Computed values

| Crystal | Space group | Method | Result |
|---|---|---|---|
| Cu2 Pt1 Sr2 | Immm | r2SCAN meta-GGA | electrons per atom (filled shells, Pt 5d) 9.4; band centre from the Fermi level (filled shells, Pt 5d) -3.07 eV; electrons per atom (filled shells, Cu 3d) 9.8; band centre from the Fermi level (filled shells, Cu 3d) -2.93 eV |
| Ag1 Se3 Te2 | Immm | r2SCAN+rVV10 | electrons per atom (filled shells, Ag 4d) 9.7; band centre from the Fermi level (filled shells, Ag 4d) -4.28 eV; electrons per atom (filled shells, Te 5s) 1.9; band centre from the Fermi level (filled shells, Te 5s) -11.26 eV; electrons per atom (filled shells, Te 5p) 3.8; band centre from the Fermi level (filled shells, Te 5p) -3.16 eV |
| Cu3 S1 Se2 Ta1 Te1 | Cm | r2SCAN meta-GGA | electrons per atom (filled shells, Cu 3d) 9.7; band centre from the valence band top (filled shells, Cu 3d) -2.31 eV; electrons per atom (filled shells, Ta 5d) 4.0; band centre from the valence band top (filled shells, Ta 5d) -3.33 eV; electrons per atom (filled shells, Te 5s) 1.8; band centre from the valence band top (filled shells, Te 5s) -11.27 eV |
| Ga1 Mn2 Rh3 | Cmmm | r2SCAN meta-GGA | electrons per atom (filled shells, Ga 4p) 2.3; band centre from the Fermi level (filled shells, Ga 4p) -3.86 eV |
| Fe2 Ni1 Pt8 | C2/m | r2SCAN meta-GGA | electrons per atom (filled shells, Fe 3d) 6.4; band centre from the Fermi level (filled shells, Fe 3d) -3.88 eV; electrons per atom (filled shells, Ni 3d) 8.7; band centre from the Fermi level (filled shells, Ni 3d) -1.95 eV; electrons per atom (filled shells, Pt 5d) 9.0; band centre from the Fermi level (filled shells, Pt 5d) -3.55 eV |
| TiNb2Bi | Cmcm | r2SCAN meta-GGA | electrons per atom (filled shells, Ti 3d) 2.9; band centre from the Fermi level (filled shells, Ti 3d) -1.46 eV; electrons per atom (filled shells, Nb 4d) 4.3; band centre from the Fermi level (filled shells, Nb 4d) -1.82 eV; electrons per atom (filled shells, Bi 6s) 1.6; band centre from the Fermi level (filled shells, Bi 6s) -11.79 eV |
| B1 Nb1 S1 | R-3m | r2SCAN+rVV10 | electrons per atom (filled shells, Nb 4d) 4.1; electrons per atom (filled shells, B 2p) 2.5; electrons per atom (filled shells, S 3p) 4.3; band centre from the Fermi level (filled shells, S 3p) -3.41 eV |
| Ba1 Mo2 O8 Tl2 | R-3m | r2SCAN meta-GGA | electrons per atom (filled shells, Mo 4d) 3.5; band centre from the valence band top (filled shells, Mo 4d) -3.93 eV; electrons per atom (filled shells, O 2p) 4.8; band centre from the valence band top (filled shells, O 2p) -2.23 eV |
| C1 F3 In1 O3 S1 | P-1 | r2SCAN+rVV10 | electrons per atom (filled shells, In 5s) 1.9; band centre from the valence band top (filled shells, In 5s) -0.90 eV; electrons per atom (filled shells, In 5p) 0.5; band centre from the valence band top (filled shells, In 5p) -3.94 eV; electrons per atom (filled shells, C 2p) 1.5; band centre from the valence band top (filled shells, C 2p) -9.07 eV |
| Mn1 O24 P6 V5 | P1 | r2SCAN+U | electrons per atom (filled shells, O 2p) 5.0; band centre from the valence band top (filled shells, O 2p) -4.66 eV |
| YMg2Ga | P4/mmm | r2SCAN meta-GGA | electrons per atom (filled shells, Y 4d) 2.6; band centre from the Fermi level (filled shells, Y 4d) -1.44 eV; electrons per atom (filled shells, Ga 4s) 1.4; band centre from the Fermi level (filled shells, Ga 4s) -5.91 eV; electrons per atom (filled shells, Ga 4p) 2.9; band centre from the Fermi level (filled shells, Ga 4p) -1.77 eV |
| Ca1 La2 Rh1 | R-3m | r2SCAN meta-GGA | electrons per atom (filled shells, La 5d) 2.1; band centre from the Fermi level (filled shells, La 5d) -1.78 eV; electrons per atom (filled shells, La 4f) 0.2; band centre from the Fermi level (filled shells, La 4f) -2.22 eV; electrons per atom (filled shells, Rh 4d) 8.3; band centre from the Fermi level (filled shells, Rh 4d) -2.85 eV |
| MnHf4(PO4)6 | R-3 | r2SCAN+U | electrons per atom (filled shells, O 2p) 5.0; band centre from the valence band top (filled shells, O 2p) -2.81 eV |
| ScHfS3 | P-6c2 | r2SCAN meta-GGA | electrons per atom (filled shells, Sc 3d) 1.8; electrons per atom (filled shells, Hf 5d) 2.8; electrons per atom (filled shells, S 3p) 4.7; band centre from the Fermi level (filled shells, S 3p) -4.28 eV |
| Ca1 Ga2 O6 V1 | C2/c | r2SCAN+U | electrons per atom (filled shells, O 2p) 5.0; band centre from the valence band top (filled shells, O 2p) -3.89 eV |
| Tl3PbIn3I8 | R-3m | r2SCAN+rVV10 | electrons per atom (filled shells, Tl 6s) 2.0; band centre from the valence band top (filled shells, Tl 6s) -4.79 eV; electrons per atom (filled shells, Tl 6p) 1.0; electrons per atom (filled shells, Pb 6s) 2.0; band centre from the valence band top (filled shells, Pb 6s) -7.90 eV; electrons per atom (filled shells, Pb 6p) 1.5 |
| Nb1 Ni1 Si2 Zr1 | C2/m | r2SCAN meta-GGA | electrons per atom (filled shells, Si 3p) 2.9; band centre from the Fermi level (filled shells, Si 3p) -3.81 eV |
| Al4 Pt3 Ti1 Y2 | P-4m2 | r2SCAN meta-GGA | electrons per atom (filled shells, Al 3p) 2.3; band centre from the Fermi level (filled shells, Al 3p) -3.09 eV |
| Au2 Ba3 Pd7 | R-3m | r2SCAN meta-GGA | electrons per atom (filled shells, Ba 5p) 6.0; band centre from the Fermi level (filled shells, Ba 5p) -13.41 eV; electrons per atom (filled shells, Pd 4d) 9.5; band centre from the Fermi level (filled shells, Pd 4d) -2.26 eV; electrons per atom (filled shells, Au 5d) 9.8; band centre from the Fermi level (filled shells, Au 5d) -4.14 eV |
| Hg3 S2 Se1 Tl6 | C2/m | r2SCAN+rVV10 | electrons per atom (filled shells, Hg 5d) 9.9; band centre from the Fermi level (filled shells, Hg 5d) -7.15 eV; electrons per atom (filled shells, Tl 6s) 1.8; band centre from the Fermi level (filled shells, Tl 6s) -5.39 eV; electrons per atom (filled shells, Tl 6p) 1.3; electrons per atom (filled shells, Se 4p) 4.4 |
| Li1 Mo2 O8 Tl3 | P63mc | r2SCAN meta-GGA | electrons per atom (filled shells, O 2p) 4.8; band centre from the valence band top (filled shells, O 2p) -2.11 eV |
| NiPd14Ga | Amm2 | r2SCAN meta-GGA | electrons per atom (filled shells, Ga 4p) 2.1; band centre from the Fermi level (filled shells, Ga 4p) -3.97 eV |
| Cu2 In1 Ti1 | P63/mmc | r2SCAN meta-GGA | electrons per atom (filled shells, Cu 3d) 9.7; band centre from the Fermi level (filled shells, Cu 3d) -3.59 eV; electrons per atom (filled shells, Ti 3d) 2.9; band centre from the Fermi level (filled shells, Ti 3d) -1.74 eV; electrons per atom (filled shells, In 5s) 1.2; band centre from the Fermi level (filled shells, In 5s) -6.51 eV |
| C9H12BrNO3S | P-1 | r2SCAN+rVV10 | electrons per atom (filled shells, N 2p) 3.5; band centre from the valence band top (filled shells, N 2p) -3.89 eV; electrons per atom (filled shells, S 3p) 1.5; band centre from the valence band top (filled shells, S 3p) -6.48 eV; electrons per atom (filled shells, Br 4p) 5.1; band centre from the valence band top (filled shells, Br 4p) -1.39 eV |
| C10H8CoN2O6V2 | P-1 | r2SCAN+rVV10 | electrons per atom (filled shells, V 3d) 3.0; band centre from the valence band top (filled shells, V 3d) -4.71 eV; electrons per atom (filled shells, C 2p) 2.6; band centre from the valence band top (filled shells, C 2p) -5.44 eV; electrons per atom (filled shells, O 2p) 4.8; band centre from the valence band top (filled shells, O 2p) -3.87 eV |
| Au1 Cu3 La4 | Pmm2 | r2SCAN meta-GGA | electrons per atom (filled shells, La 5d) 2.3; band centre from the Fermi level (filled shells, La 5d) -1.75 eV; electrons per atom (filled shells, La 4f) 0.1; band centre from the Fermi level (filled shells, La 4f) -1.63 eV; electrons per atom (filled shells, Cu 3d) 9.7; band centre from the Fermi level (filled shells, Cu 3d) -3.18 eV |
| RhPtSb | F-43m | r2SCAN meta-GGA | electrons per atom (filled shells, Rh 4d) 8.5; band centre from the Fermi level (filled shells, Rh 4d) -2.73 eV; electrons per atom (filled shells, Pt 5d) 9.1; band centre from the Fermi level (filled shells, Pt 5d) -4.01 eV; electrons per atom (filled shells, Sb 5s) 1.5; band centre from the Fermi level (filled shells, Sb 5s) -11.26 eV |
| Ba1 Br1 Te1 Tl1 | R-3m | r2SCAN+rVV10 | electrons per atom (filled shells, Tl 6s) 1.9; band centre from the valence band top (filled shells, Tl 6s) -4.55 eV; electrons per atom (filled shells, Tl 6p) 1.1; electrons per atom (filled shells, Ba 5p) 6.0; band centre from the valence band top (filled shells, Ba 5p) -12.74 eV; electrons per atom (filled shells, Te 5s) 1.8 |
| Ca3 Mg4 Pd4 | Immm | r2SCAN meta-GGA | electrons per atom (filled shells, Pd 4d) 9.7; band centre from the Fermi level (filled shells, Pd 4d) -3.02 eV |
| Br4 I1 Tl1 | C2/c | r2SCAN+rVV10 | electrons per atom (filled shells, Tl 6s) 1.2; band centre from the valence band top (filled shells, Tl 6s) -6.04 eV; electrons per atom (filled shells, Tl 6p) 1.4; electrons per atom (filled shells, I 5p) 4.8; band centre from the valence band top (filled shells, I 5p) -1.45 eV; electrons per atom (filled shells, Br 4p) 5.2 |
| F6 Fe1 In1 | R-3 | r2SCAN+U | electrons per atom (filled shells, F 2p) 5.7; band centre from the valence band top (filled shells, F 2p) -2.07 eV |
| Pa3 Rb4 Sc1 Te8 | R-3m | r2SCAN+rVV10 | electrons per atom (filled shells, Rb 4p) 6.0; band centre from the valence band top (filled shells, Rb 4p) -12.72 eV; electrons per atom (filled shells, Sc 3d) 1.7; band centre from the valence band top (filled shells, Sc 3d) -3.02 eV; electrons per atom (filled shells, Pa 6d) 2.6; electrons per atom (filled shells, Pa 5f) 1.9 |